Computed values

Within r²SCAN, the indium zirconium telluride In2Zr3Te6 (#12) (remark: without scattering by electrons; metallic, and in good metals electrons carry most of the heat; the lattice part leaves out scattering by electrons, so may be too high) is found to have a r2SCAN-BTE κl ∥ a at room temperature of 0.83 W/m-K, a r2SCAN lattice thermal conductivity κL in the b direction at room temperature from the phonon Boltzmann equation of 0.73 W/m-K, a lattice thermal conductivity κL in the c direction at room temperature from the phonon BTE with the r2SCAN functional of 0.44 W/m-K, an isotropic average of the lattice thermal conductivity tensor at room temperature without isotopic disorder (phonon Boltzmann equation, r2SCAN meta-GGA) of 0.65 W/m-K and a κ_lat along the highest-conductivity axis (T = 300 K, r²SCAN) of 0.827 W/m-K.